| Compound | Space group | Functional | Remark | Result | experiment |
|---|---|---|---|---|---|
| Ca4P6N12S | I-43m | r²SCAN | - | average Ca Bader charge 1.56 e; average P Bader charge 3.68 e; average N Bader charge -2.24 e; average S Bader charge -1.51 e | - |
| Ta5NbW4 | P4/mmm | r²SCAN | - | Ta 5d partial density of states at the Fermi level per eV per Ta atom 0.64; Nb 4d partial density of states at the Fermi level per eV per Nb atom 1.05; W 5d partial density of states at the Fermi level per eV per W atom 0.80 | - |
| Y3CmZr4O14 | R-3m | r²SCAN | - | effective mass of conduction electrons within the a–b plane 0.74 m0; conduction-band effective mass along c 0.76 m0 | - |
| GaPSe4 | P-42c | r2SCAN+rVV10 shifted to the HSE06 gap | - | theoretical absorption edge offset above E_g 0.59 eV; direct absorption edge (α = 10 μm⁻¹) 3.08 eV; absorption coefficient at 589 nm from direct transitions 0.00 per μm; ideal solar cell efficiency η (thickness L = 0.5 μm, direct absorption) 5.3 % | - |
| Hf2TiRu | P4/mmm | r²SCAN | - | Ti spin moment magnitude (with SOC) 1.14 Bohr magnetons | - |
| Rb2WF7 | Pmn21 | r2SCAN+U | - | W spin moment magnitude (with SOC) 0.46 Bohr magnetons; total spin magnetic moment with spin-orbit coupling 0.97 μB per formula unit | - |
| PuWC2 | Pnma | r²SCAN | metallic, and in good metals electrons carry most of the heat | K/μ 1.60; longitudinal speed of sound 5.24 km s⁻¹; transverse speed of sound 3.06 km s⁻¹; mean acoustic wave velocity 3.39 km s⁻¹; Debye characteristic temperature 429 K; minimum lattice thermal conductivity κ_min 1.1 W/m·K | - |
| SrCaAgBi | F-43m | r2SCAN+rVV10 | - | 11 component of the elastic stiffness tensor in Voigt notation 78.5 GPa; 12 component of the elastic stiffness tensor in Voigt notation 18.9 GPa; 44 component of the elastic stiffness tensor in Voigt notation 20.3 GPa | - |
| MnPd14Au | P4/mmm | r²SCAN | - | heat of formation -0.11 eV/atom | - |
| Pd2PtSn | P4/mmm | r²SCAN | - | avg. Bader vol. (Pd) 15.6 Å3; avg. Bader vol. (Pt) 18.5 Å3; avg. Bader vol. (Sn) 14.7 Å3 | - |
| NdNi9Si2 | I41/amd | r²SCAN | - | imaginary part of the interband dielectric function at 3 eV 10; imaginary part of the interband dielectric function at 5 eV 6.2 | - |
| KAg2PtF8 | P-1 | HSE06 | - | max abs(m) in Ag atomic spheres 0.29 Bohr magnetons; max abs(m) in F atomic spheres 0.17 Bohr magnetons | - |
| Sr2MgPd4Bi3 | P-4m2 | r2SCAN+rVV10 | - | imaginary part of the interband dielectric function at 3 eV 8.1; imaginary part of the interband dielectric function at 5 eV 6.0 | - |
| LiVP2Se6 | C2 | r2SCAN+rVV10 shifted to the HSE06 gap | - | theoretical absorption edge offset above E_g 0.07 eV; direct absorption edge (α = 10 μm⁻¹) 2.53 eV; absorption coefficient at 589 nm from direct transitions 5.1 per μm; ideal solar cell efficiency η (thickness L = 0.5 μm, direct absorption) 28.5 % | - |
| BaZnMnTe3 | Cmcm | r2SCAN+rVV10 | - | CBM effective mass 0.38 m0 | - |
| LaFe2Ge2 | I4/mmm | r²SCAN | - | reflectance dip wavelength 480 nm; reflectivity at the dip wavelength 41 % | - |
| Rh5Zn2SiB2 | P4/mbm | r²SCAN | - | shear modulus of elasticity 91.4 GPa; E 243 GPa; Poisson's ratio σ 0.33; mass density 9.57 g cm⁻³; bulk modulus under hydrostatic loading 238 GPa; universal anisotropy factor A_U 0.25 | - |
| La2IrPdP2 | P-6m2 | r²SCAN | - | shear modulus of elasticity 43.7 GPa; E 117 GPa; Poisson's ratio σ 0.34; mass density 8.42 g cm⁻³; bulk modulus under hydrostatic loading 117 GPa; universal anisotropy factor A_U 0.26 | - |
| Mo2N | Pmm2 | HSE06 | - | theoretical E_gap 0.00 eV | Mo2N (phase not stated): band gap 0 eV (a metal, no gap) |
| Sc4Ru2Sn5 | P2/m | r²SCAN | - | imaginary part of the interband dielectric function at 0.5 eV 87; imaginary part of the interband dielectric function at 0.75 eV 59; imaginary part of the interband dielectric function at 1 eV 38; imaginary part of the interband dielectric function at 1.25 eV 30; imaginary part of the interband dielectric function at 1.5 eV 27; imaginary part of the interband dielectric function at 2 eV 21 | - |
| AgTa2F11 | Ibam | HSE06 | - | theoretical minimum direct energy gap 4.75 eV; theoretical E_gap with SO coupling 4.46 eV; theoretical direct gap E_g,dir with spin-orbit coupling included 4.50 eV | - |
| Fr2TmAgCl6 | Fm-3m | r2SCAN+rVV10 | 4f levels left out | E_above_hull 0.0 meV per atom; mass density 5.21 g cm⁻³; formation energy with SOC -2.217 eV/atom | - |
| HfZr2Ge2 | P4/mbm | r²SCAN | - | heat of formation -0.86 eV/atom | - |
| Cu7Zn2Ga2 | Imm2 | r²SCAN | - | average Cu Bader charge -0.09 e; average Zn Bader charge 0.15 e; average Ga Bader charge 0.15 e | - |